Computed values

crystal; case; theory; remark; result
amorphous oxide of In and Ga in the atomic ratio 3:1; "In atom (bonded to 5 O and 1 H; to 5 O without the defect; 2.31 Å from the defect) at an O vacancy with one H 2.6 Å away (charge -1; as H on metal; the missing O was bonded to 3 In; the metals nearest to the vacant site are In at 1.6 Å, In at 2.2 Å, In at 2.5 Å, In at 2.8 Å and Ga at 3.0 Å)"; LAK on r²SCAN geometries; "such values missed their lab check, which had only other elements; a learned potential made the glass; it may ionize in a larger cell; metals trap two of the electrons, and in HSE06 such forms are almost never as stable as charge +1"; ¹¹⁵In nuclear quadrupole coupling constant (C_Q) 294 MHz
amorphous oxide of In and Zn in the atomic ratio 2:1; "In atom (with a share of the trapped electrons; neighbours O at 2.12, 2.15, 2.18 and 2.22 Å; nearest metal In at 2.78 Å; 1.96 Å from the defect) at an O vacancy (charge 0; the missing O was bonded to 3 In; nearest metals In at 1.9 Å, In at 2.0 Å, In at 2.5 Å, Zn at 3.0 Å and Zn at 3.1 Å)"; LAK on r²SCAN geometries; "such values missed their lab check, which had only other elements; a learned potential made the glass"; "¹¹⁵In nuclear quadrupole coupling constant (C_Q) -156 MHz; asymmetry η_Q of the quadrupole coupling tensor 0.40"
amorphous oxide of In and Ga in the atomic ratio 1:1; "In atom (neighbours O at 2.06, 2.10, 2.15, 2.17 and 2.29 Å; nearest metal Ga at 2.96 Å; 3.76 Å from the defect) at an O vacancy (charge +2; the missing O was bonded to 3 Ga; nearest metals Ga at 2.0 Å, Ga at 2.2 Å, Ga at 2.3 Å, Ga at 3.2 Å and In at 3.5 Å)"; LAK on r²SCAN geometries; "such values missed their lab check, which had only other elements; a learned potential made the glass"; "¹¹⁵In nuclear quadrupole coupling constant (C_Q) 180 MHz; asymmetry η_Q of the quadrupole coupling tensor 0.89"
amorphous InGaZnO_x (In/Ga/Zn molar ratio 3/2/1); In atom (bonded to 6 O at 2.12 to 2.26 Å), defect-free, quenched sample 4; r²SCAN with semicore states; "such values missed their lab check, which had only other elements; a learned potential made the glass"; ¹¹⁵In nuclear quadrupole coupling constant (C_Q) 211 MHz
amorphous In-Zn oxide (In:Zn = 1:3); "In atom (bonded to 5 O; 1.96 Å from the defect) at an O vacancy (charge +2; the missing O was bonded to 3 In and 1 Zn; nearest metals In at 2.0 Å, Zn at 2.3 Å, In at 2.4 Å, In at 2.7 Å and In at 3.5 Å)"; LAK on r²SCAN geometries; "such values missed their lab check, which had only other elements; a learned potential made the glass; includes a lasting rearrangement of the glass"; ¹¹⁵In nuclear quadrupole coupling constant (C_Q) 254 MHz
amorphous oxide of In and Ga in the atomic ratio 2:1; "In atom (bonded to 6 O; 3.90 Å from the defect) at interstitial H (charge -1; as H on metal; nearest metals Ga at 1.7 Å, In at 1.9 Å, Ga at 3.0 Å, In at 3.2 Å and In at 3.4 Å)"; LAK on r²SCAN geometries; "such values missed their lab check, which had only other elements; a learned potential made the glass; the structure isn't a minimum in HSE06; usually not the lowest form at this charge; the sign means little, as η is near 1"; ¹¹⁵In nuclear quadrupole coupling constant (C_Q) 89 MHz
amorphous In-Ga-Zn oxide (In:Ga:Zn = 2:1:3); "In atom (bonded to 6 O; 3.95 Å from the defect) at interstitial H (charge -1; as a hydroxyl; nearest metals Zn at 2.6 Å, Zn at 2.6 Å, In at 2.6 Å, In at 2.8 Å and In at 2.8 Å)"; LAK on r²SCAN geometries; "such values missed their lab check, which had only other elements; a learned potential made the glass; it may ionize in a larger cell; metals trap two of the electrons, and in HSE06 such forms are almost never as stable as charge +1; includes a lasting rearrangement of the glass"; ¹¹⁵In nuclear quadrupole coupling constant (C_Q) 193 MHz
amorphous In-Zn oxide (In:Zn = 5:1); "In atom (bonded to 5 O; to 6 O without the defect; 2.50 Å from the defect) at interstitial H (charge -1; as a hydroxyl; nearest metals In at 2.5 Å, In at 2.5 Å, In at 2.6 Å, In at 2.9 Å and In at 2.9 Å)"; LAK on r²SCAN geometries; "such values missed their lab check, which had only other elements; a learned potential made the glass; the structure isn't a minimum in HSE06; it may ionize in a larger cell; metals trap two of the electrons, and in HSE06 such forms are almost never as stable as charge +1; includes a lasting rearrangement of the glass"; ¹¹⁵In nuclear quadrupole coupling constant (C_Q) -214 MHz
amorphous InGaZnO_x (In/Ga/Zn molar ratio 2/1/2); "In atom (bonded to 6 O; 3.72 Å from the defect) at an O vacancy (charge 0; the missing O was bonded to 2 In and 1 Ga; nearest metals In at 1.5 Å, In at 2.0 Å, Ga at 2.1 Å, Ga at 3.2 Å and Zn at 3.4 Å)"; LAK on r²SCAN geometries; "such values missed their lab check, which had only other elements; a learned potential made the glass"; ¹¹⁵In nuclear quadrupole coupling constant (C_Q) -134 MHz
amorphous oxide of In and Zn in the atomic ratio 1:2; "In atom (bonded to 4 O; 3.42 Å from the defect) at interstitial H (charge -1; as H on metal; nearest metals Zn at 1.6 Å, In at 2.2 Å, Zn at 2.4 Å, In at 3.1 Å and Zn at 3.1 Å)"; LAK on r²SCAN geometries; "such values missed their lab check, which had only other elements; a learned potential made the glass; usually not the lowest form at this charge"; ¹¹⁵In nuclear quadrupole coupling constant (C_Q) -173 MHz
amorphous InGaZnO_x (In/Ga/Zn molar ratio 10/1/1); "In atom (bonded to 6 O; 2.63 Å from the defect) at interstitial H (charge -1; as a hydroxyl; nearest metals In at 2.6 Å, In at 2.6 Å, In at 2.7 Å, In at 2.8 Å and In at 3.1 Å)"; HSE06 on r²SCAN geometries; "such values missed their lab check, which had only other elements; a learned potential made the glass; it may ionize in a larger cell; metals trap two of the electrons, and in HSE06 such forms are almost never as stable as charge +1; the sign means little, as η is near 1"; ¹¹⁵In nuclear quadrupole coupling constant (C_Q) 126 MHz
amorphous InGaZnO_x (In/Ga/Zn molar ratio 3/1/1); In atom (bonded to 5 O at 2.06 to 2.33 Å), defect-free, quenched sample 5; r²SCAN with semicore states; "such values missed their lab check, which had only other elements; a learned potential made the glass"; ¹¹⁵In nuclear quadrupole coupling constant (C_Q) -217 MHz
amorphous InGaZnO_x (In/Ga/Zn molar ratio 2/1/1); In atom (bonded to 5 O at 2.05 to 2.36 Å), defect-free, quenched sample 8; LAK on r²SCAN geometries; "such values missed their lab check, which had only other elements; a learned potential made the glass"; ¹¹⁵In nuclear quadrupole coupling constant (C_Q) 183 MHz
amorphous oxide of In and Ga in the atomic ratio 1:2; In atom (bonded to 6 O at 2.11 to 2.29 Å), defect-free, quenched sample 7; LAK on r²SCAN geometries; "such values missed their lab check, which had only other elements; a learned potential made the glass"; ¹¹⁵In nuclear quadrupole coupling constant (C_Q) 106 MHz
In2O3 in the amorphous phase; "In atom (neighbours O at 2.08, 2.10, 2.11, 2.21 and 2.22 Å; nearest metal In at 3.31 Å; 2.68 Å from the defect) at interstitial H (charge +1; as a hydroxyl; nearest metals In at 2.7 Å, In at 2.7 Å, In at 2.7 Å, In at 3.2 Å and In at 3.8 Å)"; r2SCAN; "such values missed their lab check, which had only other elements; a learned potential made the glass; the structure isn't a minimum in HSE06"; "¹¹⁵In nuclear quadrupole coupling constant (C_Q) 204 MHz; asymmetry η_Q of the quadrupole coupling tensor 0.49"
amorphous InGaZnO_x (In/Ga/Zn molar ratio 4/1/1); "In atom (bonded to 6 O; 2.59 Å from the defect) at interstitial H (charge -1; as a hydroxyl; nearest metals In at 2.6 Å, In at 2.6 Å, In at 2.7 Å, Ga at 3.1 Å and In at 3.1 Å)"; HSE06 on r²SCAN geometries; "such values missed their lab check, which had only other elements; a learned potential made the glass; metals trap two of the electrons, and in HSE06 such forms are almost never as stable as charge +1; includes a lasting rearrangement of the glass"; ¹¹⁵In nuclear quadrupole coupling constant (C_Q) -217 MHz
amorphous oxide of In and Zn in the atomic ratio 1:1; In atom (bonded to 5 O at 2.11 to 2.18 Å), defect-free, quenched sample 6; r²SCAN with semicore states; "such values missed their lab check, which had only other elements; a learned potential made the glass"; ¹¹⁵In nuclear quadrupole coupling constant (C_Q) 158 MHz
amorphous In-Ga-Zn oxide (In:Ga:Zn = 1:3:2); In atom (bonded to 6 O at 2.11 to 2.39 Å), defect-free, quenched sample 8; LAK on r²SCAN geometries; "such values missed their lab check, which had only other elements; a learned potential made the glass; the sign means little, as η is near 1"; ¹¹⁵In nuclear quadrupole coupling constant (C_Q) 250 MHz
amorphous InGaZnO_x (In/Ga/Zn molar ratio 1/1/2); In atom (bonded to 6 O at 2.12 to 2.36 Å), defect-free, quenched sample 8; LAK on r²SCAN geometries; "such values missed their lab check, which had only other elements; a learned potential made the glass; the sign means little, as η is near 1"; ¹¹⁵In nuclear quadrupole coupling constant (C_Q) -156 MHz
amorphous InGaZnO_x (In/Ga/Zn molar ratio 2/3/1); "In atom (bonded to 5 O; 3.78 Å from the defect) at an O vacancy holding two H (charge +2; as one H on metal and a hydroxyl; the missing O was bonded to 1 In and 2 Ga; nearest metals Ga at 1.9 Å, In at 1.9 Å, Ga at 3.1 Å, Ga at 3.2 Å and Ga at 3.6 Å)"; LAK on r²SCAN geometries; "such values missed their lab check, which had only other elements; a learned potential made the glass; includes a lasting rearrangement of the glass"; ¹¹⁵In nuclear quadrupole coupling constant (C_Q) 203 MHz
InGaZnO4 in the amorphous phase; "In atom (bonded to 5 O; 3.89 Å from the defect) at an O vacancy with one H 2.2 Å away (charge -1; as H on metal; the missing O was bonded to 1 In, 1 Ga and 1 Zn; the metals nearest to the vacant site are In at 1.6 Å, Ga at 1.7 Å, Zn at 2.5 Å, Zn at 2.7 Å and Ga at 3.7 Å)"; r2SCAN; "such values missed their lab check, which had only other elements; a learned potential made the glass; metals trap two of the electrons, and in HSE06 such forms are almost never as stable as charge +1"; "¹¹⁵In nuclear quadrupole coupling constant (C_Q) -162 MHz; asymmetry η_Q of the quadrupole coupling tensor 0.62"
amorphous InGaZnO_x (In/Ga/Zn molar ratio 1/4/1); "In atom (bonded to 5 O; 3.77 Å from the defect) at interstitial H (charge -1; as H on metal; nearest metals Ga at 1.6 Å, Ga at 1.6 Å, Ga at 2.5 Å, Ga at 3.1 Å and Ga at 3.3 Å)"; HSE06 on r²SCAN geometries; "such values missed their lab check, which had only other elements; a learned potential made the glass; usually not the lowest form at this charge; includes a lasting rearrangement of the glass"; ¹¹⁵In nuclear quadrupole coupling constant (C_Q) -140 MHz
amorphous InGaZnO_x (In/Ga/Zn molar ratio 3/1/2); "In atom (neighbours O at 2.08, 2.16, 2.20 and 2.29 Å; H at 1.79 Å; nearest metal In at 3.01 Å; 1.79 Å from the defect) at an O vacancy holding two H (charge 0; as two H on metals; the missing O was bonded to 4 In; nearest metals In at 2.1 Å, In at 2.2 Å, In at 2.5 Å, In at 2.5 Å and Ga at 3.6 Å)"; r2SCAN; "such values missed their lab check, which had only other elements; a learned potential made the glass"; "¹¹⁵In nuclear quadrupole coupling constant (C_Q) -229 MHz; asymmetry η_Q of the quadrupole coupling tensor 0.68"
amorphous oxide of In and Ga in the atomic ratio 1:5; "In atom (bonded to 6 O; to 5 O without the defect; 3.19 Å from the defect) at interstitial H (charge -1; as a hydroxyl; nearest metals Ga at 2.4 Å, Ga at 2.7 Å, In at 2.7 Å, Ga at 2.8 Å and In at 3.2 Å)"; HSE06 on r²SCAN geometries; "such values missed their lab check, which had only other elements; a learned potential made the glass; it may ionize in a larger cell; metals trap two of the electrons, and in HSE06 such forms are almost never as stable as charge +1"; ¹¹⁵In nuclear quadrupole coupling constant (C_Q) 272 MHz
amorphous InGaZnO_x (In/Ga/Zn molar ratio 5/1/6); "In atom (bonded to 5 O; 3.16 Å from the defect) at interstitial H (charge -1; as a hydroxyl; nearest metals Zn at 2.3 Å, Zn at 2.4 Å, Zn at 2.5 Å, In at 2.9 Å and Zn at 2.9 Å)"; r2SCAN; "such values missed their lab check, which had only other elements; a learned potential made the glass; it may ionize in a larger cell; metals trap two of the electrons, and in HSE06 such forms are almost never as stable as charge +1; includes a lasting rearrangement of the glass"; "¹¹⁵In nuclear quadrupole coupling constant (C_Q) 247 MHz; asymmetry η_Q of the quadrupole coupling tensor 0.74"
amorphous In-Ga-Zn oxide (In:Ga:Zn = 1:2:1); In atom (bonded to 5 O at 2.05 to 2.46 Å), defect-free, quenched sample 5; r²SCAN with semicore states; "such values missed their lab check, which had only other elements; a learned potential made the glass"; ¹¹⁵In nuclear quadrupole coupling constant (C_Q) 346 MHz